| Compound | Case | Theory | Remark | Result |
|---|---|---|---|---|
| H at an interstitial site in amorphous In-Ge oxide (In:Ge = 5:1 at. ratio) | 155-atom model no. 2 | HSE06 (relaxed in HSE06) + transition-state theory with r²SCAN prefactors | a learned potential made the glass; the activation energy is too high, to judge by measurements on In-Ga-Zn oxides; corrected for the glass's own relaxation | activation energy of the defect diffusion coefficient, charge +1, 100–400 °C 1.32 eV; log10 of the Arrhenius prefactor of the diffusivity in cm²/s for charge +1 between 100 and 400 °C -1.9 |
| H at an interstitial site in amorphous In-Mg oxide (In:Mg = 5:1 at. ratio) | mean over samples | r²SCAN + transition-state theory | a learned potential made the glass; the activation energy is too high, to judge by measurements on In-Ga-Zn oxides | activation energy of the defect diffusion coefficient, charge +1, 100–400 °C 1.22 eV |
| H at an interstitial site in amorphous Sn-Zn oxide (Sn:Zn = 1:1 at. ratio) | mean over samples | HSE06 (relaxed in HSE06) + transition-state theory with r²SCAN prefactors | a learned potential made the glass; the activation energy is too high, to judge by measurements on In-Ga-Zn oxides | activation energy of the defect diffusion coefficient, charge +1, 100–400 °C 1.18 eV |
| H interstitial in amorphous In-Sn-Zn-O (In:Sn:Zn = 3:1:2) | 145-atom model no. 2 | HSE06 + transition-state theory with r²SCAN prefactors | a learned potential made the glass; the activation energy is too high, to judge by measurements on In-Ga-Zn oxides | activation energy of the defect diffusion coefficient, charge +1, 100–400 °C 0.95 eV; log10 of the Arrhenius prefactor of the diffusivity in cm²/s for charge +1 between 100 and 400 °C -2.2 |
| H at an interstitial site in amorphous In-Si oxide (In:Si = 5:1 at. ratio) | 155-atom model no. 5 | HISS + transition-state theory with r²SCAN prefactors | a learned potential made the glass; the activation energy is too high, to judge by measurements on In-Ga-Zn oxides | activation energy of the defect diffusion coefficient, charge +1, 100–400 °C 1.21 eV; log10 of the Arrhenius prefactor of the diffusivity in cm²/s for charge +1 between 100 and 400 °C -1.3 |
| H at an interstitial site in amorphous Ga-Zn oxide (Ga:Zn = 1:2 at. ratio) | 156-atom model no. 3 | HISS + transition-state theory with r²SCAN prefactors | a learned potential made the glass; the activation energy is too high, to judge by measurements | activation energy of the defect diffusion coefficient, charge +1, 100–400 °C 1.55 eV; log10 of the Arrhenius prefactor of the diffusivity in cm²/s for charge +1 between 100 and 400 °C -0.8 |
| interstitial H in amorphous In2O3 (in cells of 150 atoms) | mean over samples | HSE06 (relaxed in HSE06) + transition-state theory with r²SCAN prefactors | a learned potential made the glass; the activation energy is too high, to judge by measurements on In-Ga-Zn oxides | activation energy of the defect diffusion coefficient, charge +1, 100–400 °C 1.26 eV |
| H interstitial in amorphous In-Ga-Mg-O (In:Ga:Mg = 1:1:1) | 154-atom model no. 5 | HISS + transition-state theory with r²SCAN prefactors | a learned potential made the glass; the activation energy is too high, to judge by measurements on In-Ga-Zn oxides | activation energy of the defect diffusion coefficient, charge +1, 100–400 °C 2.05 eV; log10 of the Arrhenius prefactor of the diffusivity in cm²/s for charge +1 between 100 and 400 °C 0.1 |